DFT results

Task: estimate the r2SCAN result for Pd8Ge2As (R-3c).
Answer: magnetic moment per atom 0.0 Bohr magnetons per atom